First-principles data

At the DFT (PBEsol) level, AuMnSb [P4/nmm, #129] shows a net magnetic moment μ of 1.1 Bohr magnetons per atom.

According to r2SCAN+D3(BJ), WMoSe2Te2 [P-6m2, #187] (+1.5% isotropic strain within the (0001) plane) has a unit-cell edge length a of 3.467 Å, a unit-cell parameter c of 13.46 Å, a mass density of 8.209 g/cm³, an avg. NN distance rNN of 2.638 Å, a smallest first-neighbour distance of selenium of 2.566 Å and a distance from Se to its farthest first-shell neighbor of 2.566 Å.

At the PBE0 level, Al2AsSb [R3m, #160] (-2% axial strain in the [11-20] direction) shows a calculated energy band gap of 1.7 eV.

According to vdW-DF-cx, InGaSe2 [R3m] has a me* of 0.07 m_e.